Crystal & Symmetry & Case & Theory & Result \\
\hline
orthorhombic NbCo3Ni3Al & Amm2, no. 38 & - & HSE12s & DOS within ~0.4 eV of EF 0.305 states/eV per atom; spin polarization near the Fermi level -19.29 %; largest on-site spin moment 2.066 μB \\
Y3O & R-3c & - & LDA & DOS within ~0.4 eV of EF 1.097 states/eV per atom \\
tetragonal NbGeAs & P4/nmm, no. 129 & - & GAM & DOS within ~0.4 eV of EF 0.297 states/eV per atom \\
tetragonal CrAu12Ag3 & P4/mmm, no. 123 & neutral Ag-site vacancy (site 2 of 2), periodic cell with 32 atoms & optB86b-vdW & DOS within ~0.4 eV of EF 0.579 states/eV per atom; spin polarization near the Fermi level 5.01 %; total spin magnetic moment of the cell 4.133 μB; largest on-site spin moment 3.696 μB \\